Simulation summary

## wurtzite AlP (P63mc)
HSE06 results
calculated direct band gap: 3.22 eV
calculated energy gap including spin-orbit interaction: 2.65 eV
experimental value: AlP (F-43m): smallest direct gap 3.62 eV, band gap 2.45 eV (300 K, indirect)

## Ag2Zn3Al2 (C2/m)
r²SCAN results
EFG V_zz (Ag): -0.43 ×10²¹ V/m²
EFG asymmetry parameter η at the Ag site: 0.63
EFG V_zz (Al): 1.21 ×10²¹ V/m²
EFG asymmetry parameter η at the Al site: 0.38
abs(C_Q) for Al: 4.28 MHz
highest nuclear quadrupole resonance frequency of aluminum: 1.25 MHz

## SrAg2MgF6 (P21/c)
r²SCAN results
stiffness coefficient c44: 23.3 GPa
stiffness coefficient c55: 16.0 GPa
stiffness coefficient c66: 28.5 GPa
stiffness coefficient c15: 1.8 GPa
stiffness coefficient c25: 7.1 GPa
stiffness coefficient c35: -8.4 GPa

## Mg2SeS (P-4m2, #115)
r²SCAN results
r²SCAN bandgap excluding SOC: 3.47 eV